DFT results

Crystal & Symmetry & Case & Functional & Remark & Result \\
\hline
SiF2 adsorbed on Si-terminated TaSi2(10-12) & - & - & r²SCAN+rVV10//rev-vdW-DF2 & the same calculation in rev-vdW-DF2 missed its lab check & binding energy to the surface (negative if bound) -2.11 eV; ΔE$_f$ (vs. HF(g), SiH$_4$(g), H$_2$(g)) -2.96 eV \\
GaAs & F-43m & C on Ga's site at the Ga core of the 30° Shockley partial, Burgers vector 1/6⟨112⟩, line along ⟨110⟩, glide plane (111), core structure: glide set, with its core atoms paired along the line, one defect per 16.0 Å of line & HSE06 on r²SCAN geometries & the same calculation in r2SCAN missed its lab check in Si; includes the potential of a charged line, which depends on the cell & binding energy to the dislocation in charge state +1 (positive = attractive) 1.35 eV \\
cubic Li & Fm$\bar{3}$m & - & HSE06 & not checked against measurements & Sharvin conductance per unit area through the (001) plane 0.753 ×10¹⁵ S/m²; Sharvin conductance per unit area through the (110) plane 0.796 ×10¹⁵ S/m²; Sharvin conductance per unit area through the (111) plane 0.780 ×10¹⁵ S/m²; average Sharvin conductance per unit area over all plane orientations 0.779 ×10¹⁵ S/m² \\
bare W(110) & - & reaction Mo(C6H6)2 → C12H11Mo* + H* (by C-H scission) at a full inhibitor layer of butanethiol (bound by BuSH → C4H9* + S* + ½ H2; 2.7 per nm²), 1.48 nm² cell, gas at 10 Pa & transition-state theory on optB88-vdW//r²SCAN+rVV10 & not checked against measurements; from a constrained structure, not a true saddle; the inhibitors move aside, over an unknown barrier; the top may be a constrained point on the way into the layer; the true top may be higher; with estimated vibrations & Arrhenius activation energy at 250 °C, relative to the adsorbed state 1.41 eV; base-10 logarithm of the unimolecular rate constant from the adsorbed state in s⁻¹ at 250 °C -1.6; log10 of the back-reaction rate constant in s⁻¹ at 250 °C 0.0 \\
non-crystalline SiO$_2$ with 4.1 surface OH groups per square nanometer & - & tetrakis(tert-butoxo)hafnium adsorbed on a full inhibitor layer of butylphosphonic acid (bound by BuPO3H2 + OH* → PC4H10O3* + H2O; 3.4 per nm²), A = 1.45 nm² per cell & transition-state theory on r²SCAN+rVV10 & not checked against measurements; crowded by its periodic images; one patch of a glass that a learned potential made; the slab has a lower form; with estimated vibrations & Arrhenius parameter E$_a$ of molecular desorption at 250 °C 0.85 eV; log10 A (s⁻¹), molecular desorption, 250 °C 20.8; log10 of the rate constant for non-dissociative desorption in s⁻¹ at 150 °C 10.7; log10 of the rate constant for non-dissociative desorption in s⁻¹ at 250 °C 12.7 \\
I-atom loss on electron ionization of gaseous NH$_2$I (products: NH$_2$⁺ + I + 2 e⁻) & - & - & ωB97M-V//ωB97X-D3(BJ) & not checked against measurements & thermodynamic energy threshold E$_{thr}$ at 0 K 12.87 eV \\
amorphous phase of In-Ga-Zn-O with 4:2:3 cation stoichiometry & - & O atom (bonded to 2 In and 2 Zn at 1.94 to 2.21 Å), pristine, quenched model 5 & LAK on r²SCAN geometries & such values missed their lab check; a learned potential made the glass & oxygen-17 quadrupolar coupling C_Q -2.52 MHz \\
amorphous InGaZnO4 of low density (5.53 g/cm³) & - & O atom (neighbours Ga at 1.89 Å (which has 5 O), Zn at 2.02 Å (4 O), In at 2.04 Å (5 O)), defect-free, quenched sample 7 & LAK ΔSCF on r²SCAN geometries & not checked against measurements; a learned potential made the glass & core-electron binding energy shift ΔCEBE of O 1s from the O mean in the defect-free film -0.02 eV \\
amorphous HfO2 with 6.7 OH per nm² & - & methoxo(methyl)bis(methylcyclopentadienyl)hafnium adsorbed on a full inhibitor layer of butylphosphonic acid (bound by BuPO3H2 + OH* → PC4H10O3* + H2O; 3.3 per nm²), less one molecule per cell,, 1.19 nm² cell & HSE06-D3(BJ)//r²SCAN+rVV10 & not checked against measurements; one patch of a glass that a learned potential made & molecular E$_{ads}$, negative for exothermic adsorption -1.28 eV \\
heterobilayer of MoS$_2$ stacked on polar α-In$_2$Se$_3$ & - & √7×√7 on 2×2 cells, rotated by 19°, the polar layer strained to fit, the polar layer's dipole towards MoS2, which lies on its fourfold side & r²SCAN+rVV10 & not checked against measurements & conduction band offset ΔE$_c$ (MoS$_2$ minus polar layer) 0.191 eV; MoS$_2$ CBM referenced to the vacuum level on the polar-layer side -5.614 eV \\
AlEt3 adsorbed on TiN(111), with a full layer of O in the places of the next N & - & intact molecule, surface coverage 1.08 nm^-2 & rev-vdW-DF2 & not checked against measurements; an idealized termination; counts from the monomer, though the vapour can be largely dimers; a bond of the surface opens & ΔE$_{ads}$ (negative means binding) -1.02 eV \\
a-Si$_3$N$_4$ with 4.3 NH$_2$/nm² and 4.3 NH/nm² & - & reaction [C2H3O2]* + Ru(dmbd)(CO)3 → [C2H3O2]Ru(dmbd)(CO)2* + CO (Ru(dmbd)(CO)3 = tricarbonyl(2,3-dimethylbutadiene)ruthenium) at a full inhibitor layer of acetic acid (bound by AcOH + NH2* → C2H3O2* + NH3; 4.3 per nm²), less one molecule per cell,, A = 1.16 nm² per cell & optB88-vdW//r²SCAN+rVV10 & not checked against measurements; an unconfirmed saddle; its edge-sharing tetrahedra may be unusually reactive; one patch of a glass that a learned potential made; the slab has a lower form & saddle-point energy relative to the isolated reactants 0.79 eV; activation barrier relative to the adsorbed state 1.74 eV \\
perovskite BaZrO3 & - & (111) film at -2% biaxial strain, space group P-1, pseudocubic axes a ≤ b ≤ c, single domain at 0 K and fixed strain & LDA & not checked against measurements & large-signal out-of-plane permittivity over ±1 MV/cm 42.5; induced polarization along the film normal at E = 1 MV/cm 3.68 μC/cm²; ESD (1 MV/cm, field normal to film) 1.84 J/cm³ \\
Al$_{0.67}$Sc$_{0.33}$N constrained to the flat-layered hexagonal structure and containing 12.5% Mg on a cation basis plus compensating V_N on 4.17% of the N sublattice & - & fully relaxed Al$_{26}$Sc$_{16}$Mg$_6$N$_{46}$ supercell, one special quasi-random structure & HSE06 on r²SCAN+rVV10 geometries & this method missed its lab check & calculated bandgap (counting any defect levels) 1.38 eV \\
reaction of CuCl with SiH$_2$Cl$_2$ to form Cu(SiHCl$_2$) and HCl in the gas phase & - & - & ωB97X-D3(BJ) & - & change in entropy from reactants to products at 298 K and 1 bar 2.6 J/(mol K); ZPE contribution to the enthalpy of reaction -5.4 kJ/mol \\
an extra Rh atom in amorphous W2N & - & relaxed from the largest voids, mean over sites & PBEsol on r²SCAN geometries & the same calculation in r2SCAN missed its lab check; a learned potential made the glass; the glass settled further at some sites; single hops understate the barrier to diffusion & smallest single-jump activation barrier 1.77 eV; insertion energy at the transition state of the easiest hop, with respect to bulk Rh 1.48 eV \\